Calculated properties

With G0W0 from HSE06, we obtain for CuBaTeF (P4/nmm, No. 129) (structure relaxed at the r²SCAN level) a computed direct gap Eg^dir of 2.54 eV. Experimentally, it has a band gap of 2.3 eV (P4/nmm, 298 K, bulk).

With GW (G0W0 from HSE06), we obtain for CuAg₂AsSe₄ (I4̄, No. 82) a computed band gap of 0.6 eV.

Calculations on an IrGe₄(0001)/HgCdO₂(100) stack with r²SCAN+rVV10 (remark: this method failed a lab check: work of separation) yield a work of separation of 1.35 J m⁻².

Calculations on EuAg2Si2 (I4/mmm) with DFT (r2SCAN) yield a lowest plasmon energy of 13.53 eV and a hyperbolic bandwidth of 0.00 eV.